Computed values

- (HCl)2(SeCl4) (C2/c, #15): r2SCAN+rVV10 electron effective mass along a direction 3° from [001] 3.9 m_0, effective mass of conduction electrons along a direction inclined 3° to the reciprocal lattice vector a* 7.1 m_0, conduction-band effective mass along b 14 m_0
- Na3Sr2UTe6 (C2/m, #12): r2SCAN+rVV10 conduction-band effective mass along b 3.3 m_0, effective mass of conduction electrons along a direction inclined 7° to the reciprocal lattice vector a* 3.9 m_0, electron effective mass along a direction 7° from [001] 5.5 m_0